First-principles data

PBE gives Ta2Nb4N3 (C2/m) a ρ_calc of 10.58 g/cm3, a ⟨d_NN⟩ of 2.159 angstrom, an a of 5.325 angstrom, a b-axis lattice constant of 9.176 angstrom, a c of 4.980 angstrom and a conventional unit-cell parameter β of 90.05 °.
PBE gives YSc2Al3N6 (Cm, no. 8) a ρ_calc of 4.286 g/cm3, a ⟨d_NN⟩ of 2.027 angstrom, an a of 16.38 angstrom, a b-axis lattice constant of 3.140 angstrom, a c of 5.389 angstrom and a conventional unit-cell parameter β of 106.0 °.